crystal & system & functional & remark & net Bader charge on the adsorbate [e] & vacuum level shift on adsorption [eV] \\
\hline
GaMe3 adsorbed on bare α-Al2O3(0001) & coverage 0.73 per nm², intact & r2SCAN+rVV10 & at best metastable, as a reacted form is lower in r2SCAN+rVV10 & -0.08 & -0.41 \\